DFT results

* Cu(C6H6NO6)(H2O)2⁻ (aq), octahedral, doublet, ligand bound by 1 amine N and 3 carboxyl O; ligand, in any protonation state: nitrilotriacetate: ωB97M-V/SMD//B3LYP-D4 with no outer waters Cu IAO atomic charge 1.38 e, intrinsic atomic orbital charge on the nitrilotriacetate ligand -2.50 e, mean net charge per inner-sphere water molecule in the intrinsic atomic orbital basis 0.06 e, most positive H atomic charge (IAO) 0.438 e, Cu atomic spin density 0.73